cyclo[CCHCH(O)CHCH](ads) on Rh(100) by rev-vdW-DF2 -> net Bader charge on the adsorbate -0.77 e, work function change on adsorption (one adsorbate per 1.16 nm²) -0.55 eV, highest harmonic wavenumber of the adsorbate 3072 cm-1